Crystal  Space group  Theory  Remark  Result
carbon tetraiodide  I-42m  PET-OMat-S+D3(BJ) (machine-learned potential)  -  atomic volume 36 Å3/atom
Rb2PdSSe  Imm2  hybrid DFT (HSE06)  -  atomic volume 28 Å3/atom
K2CaTiSe4  P1  DFT (PBEsol)  doubtful  effective mass of electrons 1.52 m₀
SrIrRu  Imma  AM05  doubtful: it includes the strain energy of another functional's geometry  ΔE_f 0.2 eV/atom